{"compound": "InAs", "space_group": "F4̄3m", "system": "ISF lying in the (111) plane", "method": "r2SCAN", "planar fault energy [mJ/m²]": 29.8, "unrelaxed fault energy [mJ/m²]": 30.3}
{"compound": "Pd", "space_group": "Fm3̄m", "system": "ISF lying in the (111) plane, under 3% tensile strain along the plane's normal, counting the work against that constant stress", "method": "RPBE on r2SCAN geometries", "remark": "not checked against measurements", "planar fault energy [mJ/m²]": 94.8}